We ran r²SCAN+rVV10 on Fm-3m BaSe(100) on F-43m AlP(110) and found that its work of separation is 0.45 J/m², its shortest distance across is 2.51 Å and its interface dipole is -1.48 eV.
When Y₂GeO₅ (201̄) on top of AlAs (110) is calculated with r²SCAN+rVV10, the work of separation is 1.12 J/m², the shortest distance across is 1.72 Å and the interface dipole is -1.06 eV.